1. orthorhombic ordered Hf1.5Ti0.5N (Amm2), (111)-oriented surface: r²SCAN surface energy 2.6 J/m2